First-principles data

LaCd9Zn2 (I41/amd) | r²SCAN | net magnetic moment μ 0.00 μB per atom
orthorhombic LaOS (Cmce) | r²SCAN | net magnetic moment μ 0.00 μB per atom
cubic HgPtSe (F-43m) | r²SCAN+rVV10 | net magnetic moment μ 0.00 μB per atom
InSiPS (Pmn21) | r²SCAN+rVV10 | net magnetic moment μ 0.00 μB per atom
WSi2 (P63/mmc) | r²SCAN+D4 | net magnetic moment μ 0.00 μB per atom
hexagonal GeNbRh (P-62m) | r²SCAN+rVV10 | net magnetic moment μ 0.00 μB per atom
hexagonal AuGeLa (P6$_3$mc) | r²SCAN | net magnetic moment μ 0.00 μB per atom
tetragonal As$_7$Fe$_{12}$Tb$_5$ (P4/mmm) | r²SCAN (remark: 4f moments left out; the magnetic order is undecided) | net magnetic moment μ 1.33 μB per atom
TiSiAs (P4/nmm) | GGA-PBEsol | net magnetic moment μ 0.00 μB per atom
Ga3GeSbAs2 (Pmn21) | r²SCAN+rVV10 | net magnetic moment μ 0.00 μB per atom
cubic Al$_6$BrFNa$_4$O$_{24}$Si$_6$Tl$_4$ (P23) | r²SCAN | net magnetic moment μ 0.00 μB per atom
orthorhombic HfNi$_3$Zr$_5$ (Fmmm) | r²SCAN | net magnetic moment μ 0.00 μB per atom
hexagonal NbP$_5$Sc$_4$ (P6$_3$/mmc) | r²SCAN | net magnetic moment μ 0.00 μB per atom
tetragonal Ag$_8$Nb$_3$O$_{13}$Sr$_3$Ti (P4/n) | r²SCAN+rVV10 | net magnetic moment μ 0.00 μB per atom
triclinic Cu$_3$K$_5$O$_4$ (P-1) | r²SCAN+U | net magnetic moment μ 0.00 μB per atom
SrHf15O31 (P1) | r²SCAN | net magnetic moment μ 0.00 μB per atom